DFT results

With PBEsol, we obtain for CsInS$_2$ (space group I4/mcm, No. 140) a harmonic average of the effective mass of holes over crystal directions of 0.688 m_e, a Hill shear modulus of 12.86 GPa, an aggregate Young's modulus Y (VRH) of 32.71 GPa, an elastic stiffness coefficient c$_{11}$ of 41.79 GPa and an elastic stiffness coefficient c$_{12}$ of 9.17 GPa.

Calculations on a 2D sheet of SiF$_4$ with LDA (remark: doubtful) yield a harmonic average of the effective mass of holes over crystal directions of 4.592 m_e.